{"formula": "Ag3LaGa2O6", "sg": "C2/m", "case": "-1% uniaxial strain along [100]", "xc": "DFT-HSE06", "remark": "doubtful", "hole conductivity effective mass (directional harmonic mean) [m₀]": 1.404}
{"formula": "AlSbSe", "sg": "P21/m", "case": "on the lattice of AlAsSe", "xc": "r2SCAN+D3(BJ)", "remark": "doubtful", "hole conductivity effective mass (directional harmonic mean) [m₀]": 0.363}
{"formula": "Al2SnO5", "sg": "Pnnm", "xc": "SCAN", "hole conductivity effective mass (directional harmonic mean) [m₀]": 2.409}
{"formula": "CaGe2O5", "sg": "P-1", "xc": "DFT-r2SCAN", "hole conductivity effective mass (directional harmonic mean) [m₀]": 2.749, "median optical transition energy [eV]": 10.60}
{"formula": "Cu2SiSe3", "sg": "Cc", "xc": "DFT (LDA)", "hole conductivity effective mass (directional harmonic mean) [m₀]": 0.182}
{"formula": "C4H16Cl6N2Pt", "sg": "Immm", "xc": "rVV10", "remark": "doubtful", "hole conductivity effective mass (directional harmonic mean) [m₀]": 4.736}
{"formula": "α-SnS", "sg": "Pnma", "case": "+1.6% biaxial strain in the (001) plane", "xc": "DFT-r2SCAN", "hole conductivity effective mass (directional harmonic mean) [m₀]": 0.496, "energy difference ΔE with respect to the unstrained lattice [meV per atom]": 1.412, "mean biaxial stress (tension positive) [GPa]": 0.559, "expt.": "unstrained SnS (orthorhombic, Pnma): hole mass = 0.95 m_e (density-of-states)"}
{"formula": "Pb2AlNbO6", "sg": "Fm-3m", "case": "-1.2% uniaxial strain along [110]", "xc": "optB88-vdW", "hole conductivity effective mass (directional harmonic mean) [m₀]": 0.429}
{"formula": "Cd5HgS3Te3", "sg": "Cm", "xc": "HLE17", "hole conductivity effective mass (directional harmonic mean) [m₀]": 0.351}
{"formula": "AuGaSTe", "sg": "Cc", "xc": "LAK", "hole conductivity effective mass (directional harmonic mean) [m₀]": 0.665}
{"formula": "C3H6O", "sg": "P21/c", "xc": "DFT (LDA)", "hole conductivity effective mass (directional harmonic mean) [m₀]": 5.423}
{"formula": "Cs3AsS4 (cesium tetrathioarsenate)", "sg": "I-43m", "xc": "DFT-r2SCAN", "hole conductivity effective mass (directional harmonic mean) [m₀]": 2.607}